formula & space group & case & method & largest long-lived d-shell local moment in the paramagnetic state [μB] & maximum equal-time d-shell moment [μB] & mass enhancement m*/m \\
\hline
RuGaO3 & R-3, #148 & at the lattice parameters of RuAlO3 & PBEsol+DMFT & 0.578 & 1.381 & 1.829 \\